1. Fe2OCl4 (P-1): r2SCAN+U+rVV10 largest atomic moment 3.56 μB, magnetisation 0.00 T, lead of parallel spins over the best other order -198.2 meV per magnetic atom